Calculated properties

When SnZnN₂ (space group No. 187) is calculated with LAK, the electronic density of states near the Fermi level (within about 0.2 eV) is 0.216 states/eV per atom.

When Ag5CuSn2 (space group Pm) (-1% uniaxial strain along [001]) is calculated with RPBE, the electronic density of states near the Fermi level (within about 0.2 eV) is 0.253 states/eV per atom.

When BiSi₃ (space group No. 229) (+2% (001) biaxial strain, out-of-plane dimension fixed) is calculated with WC, the electronic density of states near the Fermi level (within about 0.2 eV) is 0.560 states/eV per atom, the E_strain is 10.44 meV atom⁻¹ and the average in-plane normal stress (+ tensile, − compressive) is 3.871 GPa.

When Ir₂Sb (space group No. 225) is calculated with AM05, the electronic density of states near the Fermi level (within about 0.2 eV) is 0.322 states/eV per atom, the avg. Fermi velocity v_F is 9.992 10⁵ m/s, the modulus of rigidity (Hill average) is 69.17 GPa, the E_VRH is 187.9 GPa, the elastic stiffness constant C11 is 326.2 GPa and the elastic stiffness constant C12 is 168.7 GPa.

We ran revPBE on Zr3Cu (space group Pm-3m) (-1.5% uniaxial strain along [111]) and found that its electronic density of states near the Fermi level (within about 0.2 eV) is 1.282 states/eV per atom, its avg. Fermi velocity v_F is 2.770 10⁵ m/s, its E_strain is 1.181 meV atom⁻¹ and its longitudinal stress in uniaxial tension (+) or compression (−) is -1.160 GPa.

We ran optB88-vdW on Ag (space group R-3m) (at 2 GPa) and found that its electronic density of states near the Fermi level (within about 0.2 eV) is 0.280 states/eV per atom and its avg. Fermi velocity v_F is 13.28 10⁵ m/s.

When TiZrSi₄ (space group No. 38) (+2% isotropic strain within the (001) plane) is calculated with GGA-PBE, the electronic density of states near the Fermi level (within about 0.2 eV) is 0.258 states/eV per atom.

We ran SCAN on CdZnAsCl (space group No. 187) and found that its electronic density of states near the Fermi level (within about 0.2 eV) is 0.211 states/eV per atom and its avg. Fermi velocity v_F is 4.120 10⁵ m/s.

When Ni₂Zr₂Ge₃Si (space group No. 6) (+3.6% [100]/[010] shear strain) is calculated with PW91, the electronic density of states near the Fermi level (within about 0.2 eV) is 0.313 states/eV per atom.

We ran r²SCAN on CaF2-type CoSi₂ (+1.6% isotropic strain within the (110) plane) and found that its electronic density of states near the Fermi level (within about 0.2 eV) is 0.330 states/eV per atom, its avg. Fermi velocity v_F is 7.668 10⁵ m/s, its E_strain is 6.368 meV atom⁻¹ and its average in-plane normal stress (+ tensile, − compressive) is 4.815 GPa.

We ran PBEsol+SOC on orthorhombic NiGe (space group No. 62) (+3.38% [001]/[010] shear strain) (remark: doubtful: the k-mesh, or the interpolation on it, may be too coarse) and found that its electronic density of states near the Fermi level (within about 0.2 eV) is 0.317 states/eV per atom.

When a sheet of Ge2MoCrS6 is calculated with GGA-PBEsol (remark: not the ground state), the electronic density of states near the Fermi level (within about 0.2 eV) is 0.392 states/eV per atom, the spin polarization around the Fermi energy is 51.75 % and the largest single-site spin moment (m_max) is 2.611 μ_B.

When Ti2CN (space group R-3m) (+3% biaxial strain in the (0001) plane) is calculated with GGA-PBE, the electronic density of states near the Fermi level (within about 0.2 eV) is 0.344 states/eV per atom, the avg. Fermi velocity v_F is 5.641 10⁵ m/s, the E_strain is 29.39 meV atom⁻¹ and the average in-plane normal stress (+ tensile, − compressive) is 15.70 GPa.

When Al₅CuPt₂IrCo (space group No. 6) (in the CoIrNi₂CuAl₅ lattice) is calculated with GGA-PBE, the electronic density of states near the Fermi level (within about 0.2 eV) is 0.300 states/eV per atom.

When MoTi (space group No. 65) (+3.6% [100]/[010] shear strain) is calculated with GGA-PBEsol, the electronic density of states near the Fermi level (within about 0.2 eV) is 1.137 states/eV per atom, the avg. Fermi velocity v_F is 4.619 10⁵ m/s, the E_strain is 2.895 meV atom⁻¹ and the stress in shear is 1.786 GPa.

We ran GGA-PBE on TaAl2 (space group Cmmm) and found that its electronic density of states near the Fermi level (within about 0.2 eV) is 0.457 states/eV per atom.

We ran GGA-PBEsol on Ni₂CoHfSi₄ (space group No. 6) (+2% axial strain along [100] at fixed cross-section) and found that its electronic density of states near the Fermi level (within about 0.2 eV) is 0.434 states/eV per atom, its E_strain is 2.994 meV atom⁻¹ and its longitudinal stress in uniaxial tension (+) or compression (−) is 3.880 GPa.

We ran GGA-PBE on PbFe₄Si₃ (space group No. 146) and found that its electronic density of states near the Fermi level (within about 0.2 eV) is 0.875 states/eV per atom, its spin polarization around the Fermi energy is -69.40 % and its largest single-site spin moment (m_max) is 1.350 μ_B.

We ran GGA-PBEsol on Fe2Ni3Ag3 (space group P4mm) and found that its electronic density of states near the Fermi level (within about 0.2 eV) is 1.157 states/eV per atom and its largest single-site spin moment (m_max) is 3.153 μ_B.

We ran GGA-PBEsol on Ni₄As₃Bi (space group No. 25) (uniaxially strained by -0.5% along [100]) and found that its electronic density of states near the Fermi level (within about 0.2 eV) is 0.637 states/eV per atom.

When VTa₄C₅ (space group No. 12) (at p = 3 GPa) is calculated with GGA-PBE, the electronic density of states near the Fermi level (within about 0.2 eV) is 0.362 states/eV per atom.

When CSi₃ (space group No. 156) is calculated with GFN1-xTB (tight binding), the electronic density of states near the Fermi level (within about 0.2 eV) is 0.046 states/eV per atom.

When SnSeTe (space group No. 156) is calculated with rev-vdW-DF2, the electronic density of states near the Fermi level (within about 0.2 eV) is 0.554 states/eV per atom and the avg. Fermi velocity v_F is 7.213 10⁵ m/s.

We ran rev-vdW-DF2 on V₂HfO₆ (space group No. 21) and found that its electronic density of states near the Fermi level (within about 0.2 eV) is 0.257 states/eV per atom, its spin polarization around the Fermi energy is 89.72 % and its largest single-site spin moment (m_max) is 0.933 μ_B.

We ran LDA on La₃Si₂ (space group No. 127) (at p = 1 GPa) and found that its electronic density of states near the Fermi level (within about 0.2 eV) is 1.117 states/eV per atom.

When CoZnOS (space group P3m1) (+2.4% biaxial strain in the (0001) plane) is calculated with GGA-PBEsol, the electronic density of states near the Fermi level (within about 0.2 eV) is 0.703 states/eV per atom, the avg. Fermi velocity v_F is 1.190 10⁵ m/s, the spin polarization around the Fermi energy is -93.82 %, the largest single-site spin moment (m_max) is 2.449 μ_B, the E_strain is 7.572 meV atom⁻¹ and the average in-plane normal stress (+ tensile, − compressive) is 3.424 GPa.

We ran PBE+D3(BJ) on Re₂S₃Se (space group No. 156) and found that its electronic density of states near the Fermi level (within about 0.2 eV) is 0.791 states/eV per atom, its modulus of rigidity (Hill average) is 30.08 GPa, its E_VRH is 75.14 GPa, its elastic stiffness constant C11 is 104.9 GPa, its elastic stiffness constant C12 is 15.26 GPa and its elastic stiffness constant C13 is 33.92 GPa.

We ran LDA on a two-dimensional crystal of MoTe₂ (uniaxially strained in-plane by -0.75%, normal to a shortest lattice vector) (remark: doubtful) and found that its electronic density of states near the Fermi level (within about 0.2 eV) is 0.180 states/eV per atom.

When GaCd₂Tb (space group No. 225) is calculated with GGA-PBE (remark: doubtful), the electronic density of states near the Fermi level (within about 0.2 eV) is 1.512 states/eV per atom.

When Mn3GaN (Pm-3m) is measured, the ordered moment is 2.34 μB (cubic, for Mn, 4.2 K). When Mn3GaN (space group Pm-3m) is calculated with LDA, the electronic density of states near the Fermi level (within about 0.2 eV) is 0.734 states/eV per atom, the spin polarization around the Fermi energy is -25.49 % and the largest single-site spin moment (m_max) is 1.014 μ_B.

We ran LDA (VWN) on TaGeSi (space group No. 107) and found that its electronic density of states near the Fermi level (within about 0.2 eV) is 0.280 states/eV per atom.

When Fe (Im-3m) is measured, the ordered moment is 2.2 μB (for Fe, polarized neutron diffraction). When bcc Fe (space group No. 229) is calculated with r²SCAN, the electronic density of states near the Fermi level (within about 0.2 eV) is 0.735 states/eV per atom, the avg. Fermi velocity v_F is 4.555 10⁵ m/s, the spin polarization around the Fermi energy is -66.24 % and the largest single-site spin moment (m_max) is 2.814 μ_B.